Calculated properties

According to DFT-r2SCAN, interstitial Fe in Mo2C [Pbcn] (remark: not checked against measurements) has a dissolution energy of Fe, referenced to bulk Fe of 4.00 eV.
At the RPBE on r2SCAN geometries level, interstitial Sb in amorphous Hf$_{41}$Si$_{11}$N$_{48}$ (relaxation started from the biggest holes in the network, averaged over sites) (remark: not checked against measurements; a learned potential made the glass) shows an E$_{sol}$ (ref. bulk Sb) of 1.11 eV.